Calculated properties

At the RPBE level, a single Sb adatom on Ir(111) (unreacted with the surface) (remark: the same calculation in r2SCAN+rVV10 missed its lab check) shows an adatom binding energy E_b, free-atom reference (positive = bound) of 3.98 eV. At the HSE06+D3(BJ)//r2SCAN+rVV10 level, one Zn adatom on adsorbate-free wurtzite ZnO(10-10) (adsorbed without reacting with the surface) (remark: the same calculation in r2SCAN+rVV10 missed its lab check) shows an adatom binding energy E_b, free-atom reference (positive = bound) of 0.93 eV. At the RPBE level, an individual iron atom adsorbed on TiN(111) with a full fluorine adlayer continuing the nitrogen sublattice (adsorbed without reacting with the surface) (remark: the same calculation in r2SCAN+rVV10 missed its lab check; rests on an intact structure that is metastable against reacting with the surface; an idealized termination) shows an adatom binding energy E_b, free-atom reference (positive = bound) of 0.35 eV. At the RPBE level, a Fe monomer on bare RuAl(110) (adsorbed without reacting with the surface) (remark: the same calculation in r2SCAN+rVV10 missed its lab check) shows an adatom binding energy E_b, free-atom reference (positive = bound) of 3.57 eV. At the HSE06+D3(BJ)//r2SCAN+rVV10 level, one Bi adatom on a Si(111) surface whose top Si atoms each carry one CH₃ (adsorbed without reacting with the surface) (remark: the same calculation in r2SCAN+rVV10 missed its lab check) shows an adatom binding energy E_b, free-atom reference (positive = bound) of 0.24 eV. At the rev-vdW-DF2 level, a single Sb adatom on bare rutile TiO2(110) (unreacted with the surface) (remark: the same calculation in r2SCAN+rVV10 missed its lab check; depends on the slab's thickness) shows an adatom binding energy E_b, free-atom reference (positive = bound) of 1.58 eV. At the rev-vdW-DF2 level, a single Mg adatom on α-SiO₂(101) (cristobalite) with 4.9 F nm⁻² (adsorbed without reacting with the surface) (remark: the same calculation in r2SCAN+rVV10 missed its lab check) shows an adatom binding energy E_b, free-atom reference (positive = bound) of 0.13 eV. At the rev-vdW-DF2 level, one titanium atom adsorbed on a 1T-phase PtSe₂ monolayer (surface reaction allowed) (remark: the same calculation in r2SCAN+rVV10 missed its lab check; an atom lies within the surface; it reacts with the surface, and a lower structure may well be missing) shows an adatom binding energy E_b, free-atom reference (positive = bound) of 6.01 eV. According to HSE06+D3(BJ)//r2SCAN+rVV10, a single In adatom on a MoTe₂ monolayer (adsorbed without reacting with the surface) (remark: the same calculation in r2SCAN+rVV10 missed its lab check) has an adatom binding energy E_b, free-atom reference (positive = bound) of 1.75 eV. At the DFT-PBEsol level, a Mn monomer on bare RuO₂(110) (adsorbed without reacting with the surface) (remark: the same calculation in r2SCAN+rVV10 missed its lab check; the slab's magnetism may be an artefact) shows an adatom binding energy E_b, free-atom reference (positive = bound) of 3.97 eV. At the RPBE level, a Re monomer on bare TiC(100) (adsorbed without reacting with the surface) (remark: the same calculation in r2SCAN+rVV10 missed its lab check) shows an adatom binding energy E_b, free-atom reference (positive = bound) of 3.98 eV. At the RPBE level, an individual Sn atom on the (111) surface of Pt (adsorbed without reacting with the surface) (remark: the same calculation in r2SCAN+rVV10 missed its lab check) shows an adatom binding energy E_b, free-atom reference (positive = bound) of 4.51 eV.